{"formula": "SrZnO2", "sg": "Pnma", "case": "ion: O, by: vacancy, directions: 3", "xc": "r2SCAN (on a learned potential's structures, which DFT didn't relax again where its forces were small, with any size correction from that potential's own relaxations)", "E_m (O vacancy, 3D) [eV]": 1.35}
{"formula": "infinite-layer FeSrO2", "sg": "P4/mmm", "case": "ion: O, by: vacancy, directions: 3", "xc": "r2SCAN+U (on a learned potential's structures, which DFT didn't relax again where its forces were small, with any size correction from that potential's own relaxations)", "remark": "here with no correction for the supercell's size", "E_m (O vacancy, 3D) [eV]": 0.71}
{"formula": "Be3ZnO4", "sg": "P-43m", "case": "ion: O, by: vacancy, directions: 3", "xc": "r2SCAN (on a learned potential's structures, which DFT didn't relax again where its forces were small, with any size correction from that potential's own relaxations)", "remark": "here with no correction for the supercell's size", "E_m (O vacancy, 3D) [eV]": 0.88}
{"formula": "Ti4Cu3SrO12", "sg": "Im-3", "case": "ion: O, by: vacancy, directions: 3", "xc": "r2SCAN+U (on a learned potential's structures, which DFT didn't relax again where its forces were small, with any size correction from that potential's own relaxations)", "E_m (O vacancy, 3D) [eV]": 0.84}
{"formula": "WO3", "sg": "I23", "case": "ion: O, by: vacancy, directions: 3", "xc": "r2SCAN+U (on a learned potential's structures, which DFT didn't relax again where its forces were small, with any size correction from that potential's own relaxations)", "remark": "here with no correction for the supercell's size", "E_m (O vacancy, 3D) [eV]": 0.33}
{"formula": "brownmillerite Al2Ca2O5", "xc": "r2SCAN (on a learned potential's structures, which DFT didn't relax again where its forces were small, with any size correction from that potential's own relaxations)", "remark": "here with no correction for the supercell's size", "E_m (O vacancy, 3D) [eV]": 1.09}
{"formula": "MoO3", "sg": "Pa-3", "case": "ion: O, by: vacancy, directions: 3", "xc": "r2SCAN+U (on a learned potential's structures, which DFT didn't relax again where its forces were small, with any size correction from that potential's own relaxations)", "E_m (O vacancy, 3D) [eV]": 0.15}
{"formula": "La3Ga2CrO9", "sg": "C2", "case": "ion: O, by: vacancy, directions: 3", "xc": "r2SCAN+U (on a learned potential's structures, which DFT didn't relax again where its forces were small, with any size correction from that potential's own relaxations)", "remark": "here with no correction for the supercell's size", "E_m (O vacancy, 3D) [eV]": 0.45}
{"formula": "AlFeCa3Si3O12", "sg": "Ia-3", "xc": "r2SCAN+U (on a learned potential's structures, which DFT didn't relax again where its forces were small, with any size correction from that potential's own relaxations)", "E_m (O vacancy, 3D) [eV]": 1.34}
{"formula": "Ti3MgO6", "sg": "R-3", "xc": "r2SCAN+U (on a learned potential's structures, which DFT didn't relax again where its forces were small, with any size correction from that potential's own relaxations)", "remark": "here with no correction for the supercell's size", "E_m (O vacancy, 3D) [eV]": 1.43}
{"formula": "scheelite-type VYO4", "case": "ion: O, by: vacancy, directions: 3", "xc": "r2SCAN (on a learned potential's structures, which DFT didn't relax again where its forces were small, with any size correction from that potential's own relaxations)", "E_m (O vacancy, 3D) [eV]": 1.15}
{"formula": "cubic perovskite AlLaO3", "xc": "r2SCAN (on a learned potential's structures, which DFT didn't relax again where its forces were small, with any size correction from that potential's own relaxations)", "E_m (O vacancy, 3D) [eV]": 0.80}
{"formula": "TaAgO3", "sg": "R-3c", "case": "ion: O, by: vacancy, directions: 3", "xc": "r2SCAN (on a learned potential's structures, which DFT didn't relax again where its forces were small, with any size correction from that potential's own relaxations)", "remark": "here with no correction for the supercell's size", "E_m (O vacancy, 3D) [eV]": 0.53}
{"formula": "Sr4GeO6", "sg": "R-3c", "case": "ion: O, by: vacancy, directions: 3", "xc": "r2SCAN (on a learned potential's structures, which DFT didn't relax again where its forces were small, with any size correction from that potential's own relaxations)", "remark": "here with no correction for the supercell's size", "E_m (O vacancy, 3D) [eV]": 0.86}
{"formula": "TaCuO3", "sg": "R-3c", "case": "ion: O, by: vacancy, directions: 3", "xc": "r2SCAN (on a learned potential's structures, which DFT didn't relax again where its forces were small, with any size correction from that potential's own relaxations)", "remark": "here with no correction for the supercell's size", "E_m (O vacancy, 3D) [eV]": 0.88}
{"formula": "InTl3O6", "sg": "Ia-3", "case": "ion: O, by: vacancy, directions: 3", "xc": "r2SCAN (on a learned potential's structures, which DFT didn't relax again where its forces were small, with any size correction from that potential's own relaxations)", "E_m (O vacancy, 3D) [eV]": 0.68}